DFT results

trigonal SrMg2F6 (space group P-31m)
functional: r2SCAN
formation energy: -3.95 eV per atom

triclinic Mg16Ge10Si6AsN31 (space group P1)
functional: r2SCAN
formation energy: -0.91 eV per atom

triclinic Pd2PtCu4 (space group P-1)
functional: r2SCAN
shear modulus: 52 GPa
Young's modulus: 142 GPa

monoclinic LaMgSiO4F (space group C2/c)
functional: r2SCAN+U, at the excited state's structure
depth of Ce³⁺'s 5d level below the conduction band: 1.20 eV

tetragonal MgHf3N4 (space group I4/mmm)
functional: r2SCAN
bulk modulus: 255 GPa

monoclinic WSi2 (space group C2/c)
functional: r2SCAN
bulk modulus: 235 GPa
experiment: WSi2 (I4/mmm): bulk modulus = 222 GPa

Na2Sr10Zn12O22(O2) (space group P1), (1-10) surface
functional: r2SCAN
remark: may be polar
surface energy: 0.93 J/m²

trigonal Ti2NbAu2B4 (space group P-3)
functional: r2SCAN
mean linear thermal expansion at 300 K in the full quasi-harmonic approximation by r2SCAN: 9.5 10⁻⁶/K
share of the positive part of the expansion at 300 K that modes with a negative Grüneisen parameter cancel, by r2SCAN: 0.00 %